{"formula": "(10-10) MgZn2-type Os2Sc surface", "case": "13.4-Å-thick slab", "xc": "GGA-PBEsol", "density of electronic states g(E) within roughly 0.2 eV on either side of the Fermi level [states/eV per atom]": 1.112}
{"formula": "tantalum(IV) telluride (TaTe2)", "sg": "#186", "case": "2D form, 2-layer slab", "xc": "PBE+D3(BJ)", "density of electronic states g(E) within roughly 0.2 eV on either side of the Fermi level [states/eV per atom]": 0.893}
{"formula": "cadmium tin antimonide CdSnSb2", "sg": "#156", "xc": "DFT-LDA", "density of electronic states g(E) within roughly 0.2 eV on either side of the Fermi level [states/eV per atom]": 0.274, "mean Fermi speed [10⁵ m/s]": 3.589}
{"formula": "copper zirconium phosphide Cu2ZrP2", "sg": "#164", "case": "(0001) surface, 12.2-Å-thick slab", "xc": "GGA-PBEsol", "density of electronic states g(E) within roughly 0.2 eV on either side of the Fermi level [states/eV per atom]": 0.187}
{"formula": "(100) γ′-AlCu3 surface", "case": "8.3-Å-thick slab", "xc": "GGA-PBEsol", "density of electronic states g(E) within roughly 0.2 eV on either side of the Fermi level [states/eV per atom]": 0.382}
{"formula": "MnNiTe2", "sg": "R-3m", "case": "(11-20) surface, 5.7 Å film", "xc": "GGA-PBEsol", "density of electronic states g(E) within roughly 0.2 eV on either side of the Fermi level [states/eV per atom]": 0.519, "spin polarization P close to the Fermi level [%]": 2.46, "maximum local spin moment [μ_B]": 3.957}
{"formula": "(010) AsMoP surface", "sg": "#36", "case": "5.8-Å-thick slab", "xc": "GGA-PBEsol", "density of electronic states g(E) within roughly 0.2 eV on either side of the Fermi level [states/eV per atom]": 0.823}
{"formula": "(0001) hexagonal vanadium disilicide surface", "case": "12.6-Å-thick slab", "xc": "GGA-PBEsol", "density of electronic states g(E) within roughly 0.2 eV on either side of the Fermi level [states/eV per atom]": 0.632, "spin polarization P close to the Fermi level [%]": -4.88, "maximum local spin moment [μ_B]": 0.908}
{"formula": "Co3NiB2", "sg": "Fmm2", "case": "(110) surface, 7.2 Å film", "xc": "GGA-PBE", "density of electronic states g(E) within roughly 0.2 eV on either side of the Fermi level [states/eV per atom]": 1.092, "spin polarization P close to the Fermi level [%]": -56.17, "maximum local spin moment [μ_B]": 1.584}
{"formula": "fluorite-type Al2Cu", "xc": "PBE+D4", "density of electronic states g(E) within roughly 0.2 eV on either side of the Fermi level [states/eV per atom]": 0.281, "mean Fermi speed [10⁵ m/s]": 11.45}
{"formula": "Ag2Ni3Sn2 intermetallic", "sg": "#8", "xc": "r²SCAN", "density of electronic states g(E) within roughly 0.2 eV on either side of the Fermi level [states/eV per atom]": 0.594}
{"formula": "Ni3Fe intermetallic", "sg": "#59", "xc": "GGA-PBEsol", "density of electronic states g(E) within roughly 0.2 eV on either side of the Fermi level [states/eV per atom]": 0.870, "spin polarization P close to the Fermi level [%]": -61.48, "maximum local spin moment [μ_B]": 2.711, "experiment": "Ni3Fe (Cu3Au type, Pm-3m): ordered moment 2.99 μB (for Fe, ordered state)"}